## chromium titanium selenide CrTi2Se6 (C2/m)
r2SCAN+rVV10 results
bulk modulus: 36 GPa

## C18H14ClNO3 (P2_1)
r2SCAN+rVV10 results
abs(CQ) for Cl: 70.0 MHz
max. NQR freq. (Cl): 35.1 MHz

## SnHPO4 (P21/c)
r2SCAN+rVV10 results
elastic constant C46: 1.4 GPa

## ZnCoTeO6 (P-31c)
r2SCAN+U results
abs(CQ) for Co: 138 MHz
max. NQR freq. (Co): 29.6 MHz
Te-site Vzz: 5.49 ×10²¹ V/m²
asymmetry parameter of the electric field gradient at Te: 0.00
O-site Vzz: -13.1 ×10²¹ V/m²
asymmetry parameter of the electric field gradient at O: 0.32

## Ba6 Li2 O40 P12 Pb3 (P-1)
DFT-r2SCAN results
electron density-of-states effective mass: 1.9 mₑ
electron effective density of states (Nc) at 300 K: 6.3e+19 cm⁻³
energy separation between the two lowest conduction bands: 0.56 eV
hole effective mass: 8.3 mₑ
m*_DOS,h: 7.2 mₑ
effective density of states for holes at T = 300 K: 4.8e+20 cm⁻³

## C12H14Cl2N4Pd2 (P2_1/c)
r2SCAN+rVV10 shifted to the HSE06 gap results
index of refraction at 589 nm for light polarized 38° from the c-axis: 2.01
refractive index nb at 589 nm: 2.45
n(589 nm) at 43° from the a axis: 3.70

## barium palladium germanide BaPd2Ge3 (Cmcm)
DFT-r2SCAN results
width of the hyperbolic region: 0.00 eV
average interband ε₂ between 800 and 2500 nm: 42

## tantalum aluminum carbide Ta2AlC (R3m)
DFT-r2SCAN results
calculated energy gap: 0.00 eV
experiment: Ta2AlC (211 MAX phase, P63/mmc): band gap = 0 eV (a metal, no gap)

## Y-Hf-Fe compound YHf3Fe8 (R3m)
DFT-r2SCAN results
n(Y 4d) per atom summed over filled states: 2.5
mean energy of the filled yttrium 4d states measured from the Fermi level: -2.26 eV
n(Hf 5d) per atom summed over filled states: 3.1
mean energy of the filled hafnium 5d states measured from the Fermi level: -2.29 eV
n(Fe 3d) per atom summed over filled states: 6.7
mean energy of the filled iron 3d states measured from the Fermi level: -2.43 eV

## Cs2CO3 (P21/c)
r2SCAN shifted to the HSE06 gap results
index of refraction at 589 nm for light polarized 40° from the c-axis: 1.59
refractive index nb at 589 nm: 1.64
n(589 nm) at 33° from the a axis: 1.65

## Ca8NiPd2 (Cm)
DFT-r2SCAN results
E_form: -0.23 eV per atom

## Ca-La-Sc compound CaLa2Sc (P4/mmm)
DFT-r2SCAN results
mean local plus induced spin moment per Ca atom: 0.25 Bohr magnetons
mean local plus induced spin moment per La atom: 0.16 Bohr magnetons

## Ti-In-Sn compound Ti12InSn3 (Pmmm)
DFT-r2SCAN results
ρ × λ (worst axis): 25.6 ×10⁻¹⁶ Ω m²
spin polarization of the current: 37 %

## CsKPoO3 (P-3m1)
r2SCAN shifted to the HSE06 gap results
static refractive index n(0): 1.81
electronic dielectric constant: 3.27
refractive index at a wavelength of 589 nm: 1.85
optical birefringence (λ → ∞): 0.086
optical birefringence at 589 nm: 0.101
Abbe coefficient: 25

## Sr3Pd20Ge6 (Fm-3m)
DFT-r2SCAN results
imaginary part of the interband dielectric function at 3 eV: 10
imaginary part of the interband dielectric function at 5 eV: 5.0

## scandium indium oxide Sc3InO (Cmcm)
DFT-r2SCAN results
average volume per atom: 18.8 Å³ per atom